DFT results

- HfWO5 (I4mm), at 8 GPa: r²SCAN relative volume variation -5.825 %
- Si3C2Ge (P3m1): rev-vdW-DF2 formation enthalpy 0.11 eV per atom